DFT results

| Crystal | Case | Method | Remark | Result |
|---|---|---|---|---|
| otherwise clean 2×1-reconstructed Ge(001) under an in-plane strain of −1.5% | reaction BH2* → BH* + H* (decomposition of an adsorbed fragment; the group's H moves to a surface Ge atom that is three or more bonds from its site, and its B atom bonds to a surface Ge atom that is two bonds from its site) at the two atoms of one dimer (Ge-BH2 and Ge-H), 2.48 nm² supercell | rev-vdW-DF2//r2SCAN+rVV10 | not checked against measurements; a state with two lone dangling bonds may have a lower, spin-polarized form; the surface rearranged as it relaxed | energy change of the reaction 0.84 eV |
| the gas-phase dissociative electron attachment e⁻ + RuCl2 → RuCl + Cl⁻ | - | r2SCAN-D4//ωB97X-D3(BJ) | not checked against measurements | Eth (thermochemical, 0 K) 0.65 eV |
| hydroxylated α-Al2O3(0001), with 15.3 bridging OH per nm² | surface O atom (bonded to H and 2 Al, and to Hf of the adsorbate; donating 2 H bonds to O; level with the adsorbate-free surface's top heavy atom) beside the adsorbed product of the step O-Hf(NEtMe)3* + H2O → O-Hf(NEtMe)2(OH)* + HNEtMe (earlier: Hf(NEtMe)4 binds at O-H and loses NEtMe as HNEtMe), coverage 0.73 per nm² | r2SCAN ΔSCF on r2SCAN+rVV10 geometries | its lab check passed, but had no case like this; the product may have lower forms | O 1s core-level binding energy (CLBE, from the surface's pre-adsorption vacuum level, aligned to one measured peak) 535.67 eV; XPS chemical shift of O 1s from the substrate component 1.43 eV; O 1s BE shift from the substrate line (initial-state part only) 0.96 eV; final-state component of the O 1s CLS (referenced to the substrate line) 0.47 eV |
| elementary step CNH* + * → CN* + H* on Mo(321) | - | harmonic transition-state theory on RPBE//rev-vdW-DF2 | - | log10 of the forward rate coefficient in s⁻¹ at 200 °C 3.1; log10 of the forward rate coefficient in s⁻¹ at 300 °C 4.9; log10 of the forward rate coefficient in s⁻¹ at 400 °C 6.2; 300 °C reverse rate constant per site at unit coverages, log10(k/s⁻¹) -3.0 |